{"compound": "wurtzite Al0.75Sc0.25N:Be (6.25% of cation sites) with compensating N vacancies (2.08% of N sites)", "system": "stress-free, one quasi-random Al33Sc12Be3N47 cell", "method": "DFT-PBEsol", "clamped static relative permittivity perpendicular to the c axis": 9.92, "clamped static relative permittivity along the c axis": 12.57}
{"compound": "baddeleyite-type HfO2", "system": "pair made of a Ta substitutional on Hf and the H interstitial, charge 0, C1 symmetry, local vibrational mode: the highest of 3, mainly a stretch of Ta-H", "method": "HSE06 at r²SCAN's lattice", "harm. freq. [1/cm]": 1953}